Calculated properties

[G0W0@ωB97X-D3(BJ)//ωB97X-D3(BJ)] gaseous InMe2(OSiMe3), name: dimethyl(trimethylsiloxo)indium (remark: not checked against measurements): vertical ionization energy from occupied level 2 (counted from the HOMO, degenerate levels as one) = 9.8 eV, vertical ionization energy from occupied level 3 (counted from the HOMO, degenerate levels as one) = 10.0 eV, vertical ionization energy from occupied level 4 (counted from the HOMO, degenerate levels as one) = 11.2 eV, vertical ionization energy from occupied level 5 (counted from the HOMO, degenerate levels as one) = 11.6 eV, vertical ionization energy from occupied level 6 (counted from the HOMO, degenerate levels as one) = 13.2 eV, vertical ionization energy from occupied level 7 (counted from the HOMO, degenerate levels as one) = 13.7 eV
[RPBE on r2SCAN geometries] trinickel silicide (Ni3Si) (space group Pm-3m), bismuth-for-silicon substitution, element-rich limits at μi = μi(pure element) or where a vacancy formation energy reaches zero, other compounds neglected (remark: not checked against measurements): Bi impurity formation energy in the Ni-rich limit, referenced to bulk Bi = 1.42 eV, Bi impurity formation energy in the Si-rich limit, referenced to bulk Bi = 3.13 eV
[DD-PBE0 on HSE06 geometries] ferroelectric orthorhombic hafnium oxide, complex formed by interstitial hydrogen and a lanthanum-for-hafnium substitution, charge +1, spin 1/2, about C1 symmetry, nucleus: Hf with 7 O at 2.02 to 2.29 Å, 2.09 Å from the atom with the most spin (remark: a lower, rearranged state exists; the electron may be partly the host's own; the isotropic part lacks core polarization): ¹⁷⁷Hf isotropic hyperfine parameter a_iso = -24.2 MHz, ¹⁷⁷Hf dipolar HFC A_dip (A∥ = A_iso + 2A_dip) = -0.97 MHz
[HSE06 on r2SCAN geometries] a-Ga-Zn-O (cation ratio Ga:Zn = 1:5), O atom (bonded to 4 Zn; 2.67 Å from the defect) at an O vacancy holding one H (charge -1; as H on metal; the missing O was bonded to 1 Ga and 3 Zn; nearest metals Ga at 1.6 Å, Zn at 1.8 Å, Zn at 2.1 Å, Zn at 2.7 Å and Ga at 3.2 Å) (remark: such values missed their lab check; a learned potential made the glass; metals trap two of the electrons, and in HSE06 such forms are almost never as stable as charge +1): oxygen-17 quadrupolar coupling C_Q = -3.05 MHz
[r2SCAN-D4/SMD//B3LYP-D4] cleavage of the SiHF-Si back bond (the Si-Si bond) by water with NH3 as helper on an edge of a ten-atom Si cluster capped with H, representing a Si(100) face, in aqueous solution, extra explicit waters: 3, etchant: 1 M, mechanism: associative (remark: this method missed its lab check): reactant-complex free energy at 25 °C, referenced to the free reactants = 27.9 kJ/mol, G(TS1) − G(separated reactants) for Si–O bond formation with H transfer at 25 °C = 23.4 kJ/mol, ΔG(INT1, adduct) at 25 °C relative to separated reactants = 7.5 kJ/mol, G(INT2) − G(separated reactants) at 25 °C (bond broken, new group on the center) = 13.9 kJ/mol, ΔG(separated reactants → H-transfer TS3) at 25 °C = 7.7 kJ/mol, G(product complex) − G(separated reactants) at 25 °C = -65.7 kJ/mol
[a mean-field microkinetic model on r2SCAN+rVV10//rev-vdW-DF2 (worse than guessing on published processes)] thermal ALD of NiSi on Ni/Si-terminated NiSi(010) (axes b < a < c) from Ni(CH2CHCH2)2, then SiH4, doses: 10 Pa for 2 s then 100 Pa for 10 s, with 5 s purges (remark: this model missed its lab check; growth from the precursor alone may be false; the precursor already loosens a ligand as it lands; the model has no sink for the precursor's carbon, so any that stays limits growth; no sign that the precursor is stable; saturation is unsure, as dense layers rebuild the surface; near this end, the deposit may be partly another silicide or the metal): ALD process window, max. temperature (50–400 °C scanned) = 50 °C
[DFT-HSE06] rutile tin dioxide (space group P42/mnm), interstitial copper, charge state +2, 1 unpaired electron: on-site IFC of Cu (softest axis) = 5.0 eV/Å², Cu self-force constant in the principal direction of intermediate stiffness = 12.3 eV/Å², on-site IFC of Cu (stiffest axis) = 37.5 eV/Å²
[DFT-HSE06] Ti-doped t-Hf0.25Zr0.75O2 (P42/nmc, 3.12% Ti on cation sites), zero stress, one Zr24Hf7TiO64 special quasirandom structure (SQS) (remark: the same calculation in r2SCAN+rVV10 missed its lab check): direction-averaged clamped-strain static permittivity = 55.1, minimum principal static dielectric constant (clamped, constant strain) = 18.5, middle principal static relative permittivity at fixed strain = 71.9, highest principal static relative permittivity at constant strain = 75.0
[DFT-r2SCAN] V_O + N near the interface of a-HfO2 on a-InGa3Zn2O8, 1.4 Å into the a-InGa3Zn2O8 from interface 1 (remark: one site in one model; one charge is only metastable; the glass itself may hold the carrier; includes a wider rearrangement of the stack; the same calculation in HSE06 missed its lab check): defect level (+1/0) above EV of a-InGa3Zn2O8 = 2.34 eV, defect level (+1/-1) above EV of a-InGa3Zn2O8 = 1.76 eV
[harmonic transition-state theory on RPBE//rev-vdW-DF2] transfer of one chlorine atom from adsorbed Al(N(CH3)2)Cl2 to the Al/Ru-terminated RuAl(110) surface leaving adsorbed Al(N(CH3)2)Cl: lg(k_fwd/s⁻¹) at 200 °C = 11.2, lg(k_fwd/s⁻¹) at 300 °C = 11.5, lg(k_fwd/s⁻¹) at 400 °C = 11.7, lg(k_rev/s⁻¹) at 300 °C, site-normalised, unit coverages = 11.4, log10 of the fraction of gas-phase collisions with the surface that lead to reaction at 300 °C = 0.0
[PBE0-D3(BJ)/SMD//B3LYP-D4] Si-O bond breaking by H3PO4(aq) in SiO2 modeled as a SiF3-OSi(OH)3 cluster, 1 additional explicit water molecule(s), 1 M etchant, competing associative route other than the lowest path found (remark: this method missed its lab check; rough, as a constrained structure stands in for a saddle): Gibbs free energy of activation ΔG‡ at 25 °C for the greatest climb from the reactants or any previously reached minimum = 50.4 kJ/mol
[DFT-r2SCAN] MoN (space group Pnma), C migration by the interstitial mechanism, at rest C takes a site of N and pushes that atom out, at the highest saddle for diffusion in three dimensions, C next to 2 N and 3 Mo (remark: rough, from a coarse k-mesh): relaxation volume ΔV_rel = 11.8 Å3
[r2SCAN + one-dimensional multiphonon theory with HSE06 coupling] 4H-silicon carbide, complex formed by a silicon monovacancy and a scandium-for-silicon substitution, Si_h–Si_k site pair, M(q = -2) = 3 μ_B, M(q = -3) = 2 μ_B (remark: the same atoms are lower as another defect; the spin is unsure; the pair isn't bound at some charges; other routes probably dominate; such values missed their lab check badly, and real capture can be far faster): direct MPE electron capture cross section at room temperature (initial charge -2) = 4.2e-21 cm²
[BEEF-vdW on rev-vdW-DF2 geometries] bare Ag(111) substrate, ordered monolayer of the phosphonic acid C6H7O3P (R-PO(OH)2 → RPO3H* + ½ H2, R = phenyl), 4.63 molecules/nm², 2 per cell (remark: not checked against measurements): reaction energy per molecule relative to the uncoated surface and gas-phase molecules (negative = favorable) = -0.94 eV, substrate work function before coating = 4.65 eV
[optB88-vdW//rev-vdW-DF2] reaction Co(tmeda)Cl2(g) + 2/7 O2(g) → Co(s) + 6/7 tmeda(g) + 2/7 HCN(g) + 4/7 CO(g) + 2 HCl(g), tmeda: tetramethylethylenediamine (remark: this method missed its lab check, putting depositions too far uphill): ΔE_elec of reaction = 1.10 eV, ΔrG at 200 °C, pi = 1 bar for every gas = -0.90 eV, ΔrG at 300 °C, pi = 1 bar for every gas = -1.25 eV, ΔrG at 400 °C, pi = 1 bar for every gas = -1.59 eV
[LAK with a full core hole on r2SCAN geometries] a-In-Zn-O (cation ratio In:Zn = 5:1), O atom (neighbours Zn at 2.00 Å (which has 5 O), Zn at 2.02 Å (4 O), Zn at 2.16 Å (5 O), In at 2.18 Å (5 O); 2.75 Å from the defect) at an O vacancy (charge 0; the missing O was bonded to 3 In; nearest metals In at 1.8 Å, In at 1.9 Å, In at 2.2 Å, Zn at 3.4 Å and Zn at 3.5 Å), broadened by 1 eV, energy scale aligned to the experimental peak of ZnO (remark: not checked against measurements; a learned potential made the glass; it may ionize in a larger cell; includes a lasting rearrangement of the glass): O K-edge absorption cross section at the 1st of 3 peaks = 1.07 Mb, absolute height of the 2nd of 3 peaks in the oxygen K-edge absorption spectrum = 0.82 Mb, O K-edge NEXAFS cross section at the 3rd of 3 maxima = 0.52 Mb